Simulation summary

Calculations on the Fe interstitial in trigonal yttrium oxyfluoride with DD-RSH-CAM (remark: further charges may be stable) yield an E_ZPL (hole capture, initial charge +1) of 5.14 eV, a Franck–Condon relaxation energy on hole trapping by the +1 charge state of 1.17 eV, an average phonon energy ⟨ħω⟩ for hole trapping at a defect of charge +1 of 59 meV, a HR factor S, lower limit (h⁺ capture, charge state +1) of 19.7, a classical hole capture barrier (q = +1) of 3.38 eV and a vertical emission energy for radiative hole capture by the +1 state of 3.97 eV.

With r2SCAN, we obtain for a random solid solution of W₀.₇₅V₀.₂₅ (Im-3m) an average W–W nearest-neighbor distance of 2.71 angstrom, an average W–V nearest-neighbor distance of 2.69 angstrom and an average V–V nearest-neighbor distance of 2.69 angstrom.

With r2SCAN+rVV10 with HSE06 band edges, we obtain for a vanadium-for-Ga substitution in Ag₂AlGaTe₄ (I-4) (at the defect's most favorable μ limit) a formation energy in the +2 charge state with the Fermi level at the valence band maximum of 1.36 eV, a formation energy in the +1 charge state with the Fermi level at the valence band maximum of 0.80 eV, a formation energy in the 0 charge state with the Fermi level at the valence band maximum of 0.82 eV, a formation energy in the -1 charge state with the Fermi level at the valence band maximum of 2.06 eV and a formation energy in the -2 charge state with the Fermi level at the valence band maximum of 4.53 eV.

Calculations on interstitial O in scheelite-type ScVO4 (I41/a) with r2SCAN with HSE06 band edges yield an E_ZPL (hole capture, initial charge -2) of 2.19 eV, a Franck–Condon relaxation energy on hole trapping by the -2 charge state of 1.17 eV, an average phonon energy ⟨ħω⟩ for hole trapping at a defect of charge -2 of 40 meV, a HR factor S, lower limit (h⁺ capture, charge state -2) of 29.3, a classical hole capture barrier (q = -2) of 0.22 eV and a vertical emission energy for radiative hole capture by the -2 state of 1.02 eV.

Calculations on a Li-for-Cd substitution in Cd₂P₄SiSn (I-4) (2c site (0, 0.5, 0.25)) with HSE06 yield an acceptor ionization energy (0/-1) of 0.03 eV and an acceptor level (0/-1) below Ec of 1.92 eV.

With r2SCAN, we obtain for a random solid solution of Pt₃In₀.₅Mn₀.₅ (Pm-3m) an E_f of -0.46 eV atom⁻¹.

Calculations on the (0001) surface of Bi6SnTe10 (R-3m) (ending in Te over Bi, Te, Bi, Te, Te, Bi, Te and Sn, from the bulk band edges) with r2SCAN+rVV10 yield a conduction band minimum below the vacuum level of 4.45 eV.

Calculations on a neutral Ge vacancy defect in orthorhombic zinc germanium nitride (Ge-rich limit) with r2SCAN (remark: ends as N on Ge's site beside a vacancy of N) yield a ΔEf of 7.33 eV.

Calculations on a C-for-O substitution in rutile (titanium dioxide) with r2SCAN with HSE06 band edges (remark: further charges may be stable) yield an E_ZPL (hole capture, initial charge -2) of 2.16 eV, a Franck–Condon relaxation energy on hole trapping by the -2 charge state of 0.70 eV, an average phonon energy ⟨ħω⟩ for hole trapping at a defect of charge -2 of 68 meV, a HR factor S, lower limit (h⁺ capture, charge state -2) of 10.3, a classical hole capture barrier (q = -2) of 0.76 eV and a vertical emission energy for radiative hole capture by the -2 state of 1.46 eV.

With r2SCAN+rVV10, we obtain for the (110) surface of rock-salt ScSb (Fm-3m) (ending in ScSb over ScSb) a tensile surface stress τ averaged over in-plane directions of 1.3 N/m.

With HSE06, we obtain for a C-for-N substitution in BLa₃N₂O₃ (Pnma) (4c site (0.24, 0.25, 0.3)) an acceptor ionization energy (0/-1) of 1.51 eV and an acceptor level (0/-1) below Ec of 0.64 eV.

Calculations on the Pd interstitial in 4H-silicon carbide (P6₃mc) with HSE06 (remark: further charges may be stable) yield a double donor level (+2/+1) above Ev of 0.26 eV, a double donor level (+2/+1) below Ec of 2.88 eV, a donor level (+1/0) above Ev of 0.94 eV and a donor ionization energy (+1/0) of 2.21 eV.

Calculations on a (10-14)-oriented C₂O₆SrZn surface (R-3) (top layer O, then O and C, from the bulk band edges) with HSE06 yield a valence band maximum below the vacuum level of 7.36 eV.

Calculations on a S-for-O substitution next to a Be-for-Ga substitution in monoclinic gallium oxide with HSE06 (remark: S_O(+4) may not be converged; the host may rearrange around S_O(+4)) yield a pair binding energy for Fermi level at the host's own trapped hole's level (> 0 is attractive) of 1.45 eV.

Calculations on Ag migration by the interstitial mechanism in BaAgScTe2Se (Cmcm) (charge: 1, path: the easiest) with HSE06 on a learned potential's paths yield an Em of 0.59 eV.

Calculations on a neutral O vacancy in orthorhombic CaTiO3 (Pnma) (site 8d at 0.21 0.54 0.71, O-rich) with r2SCAN yield an energy of formation with atoms fixed at their unrelaxed positions of 6.55 eV and a change in net magnetisation of 0.0 μ_B.